DFT results

compound, space group, theory, remark, compression modulus [GPa]
Ba2Cd2Au4ZnAg, C222, MACE-MPA-0 (machine-learned potential), -, 48
PtNb2Hf, No. 131, PET-OMat-S (machine-learned potential), -, 176
TiHfN, No. 156, PET-OMat-S (machine-learned potential), -, 161
VTi3C2Ge2, No. 156, GGA-PBEsol, -, 178
V3TaTi2C4, No. 5, GGA-PBEsol, doubtful: it relaxed to a cell whose proportions differ from the given one's by over 8%, 216
zinc-blende nickel mononitride, -, GGA-PBEsol, -, 238
MgZn3Se2Te2, Pm, GGA-PBEsol, -, 52
Pb2Sn2ZnTe5, P3m1, SevenNet-l3i5 (machine-learned potential), -, 35
In3CuBa, No. 221, SevenNet-0 (machine-learned potential), -, 39
WLaF6, No. 225, SevenNet-0 (machine-learned potential), -, 87
Al6Zr2Sc, No. 191, GGA-PBEsol, -, 106
HgAu2SiTe4, No. 121, GGA-PBEsol, -, 55
MoTiZr, No. 156, PET-OMAD-S (machine-learned potential), -, 128
RhScLa, No. 129, PET-MAD-S 1.6 (machine-learned potential), doubtful: it relaxed to a cell whose proportions differ from the given one's by over 8%, 71
Hg2Zn2SSeTe2, No. 42, LDA, -, 58
NiVEuAs2, No. 119, r²SCAN, -, 71